Simulation summary

| compound | system | functional | remark | isotropic ²⁹Si hyperfine coupling a [MHz] | axial ²⁹Si hyperfine coupling b (A∥ = a + 2b) [MHz] |
|---|---|---|---|---|---|
| diamond cubic Si | Ag_Si-H_i associate, charge +1, spin 1/2, about C1 symmetry, nucleus: Si with 4 Si at 2.35 to 2.36 Å, 3.74 Å from the atom with the most spin | PBEsol on HSE06 geometries | the isotropic part lacks core polarization | -13.6 | -3.87 |